crystal  symmetry  case  method  Mg self-force constant along the softest principal axis [eV/Å²]  on-site IFC of Mg (intermediate axis) [eV/Å²]  on-site force constant of Mg along the stiffest direction [eV/Å²]
rutile SnO2  P42/mnm  interstitial Mg, charge +2  r²SCAN  5.4  13.1  31.9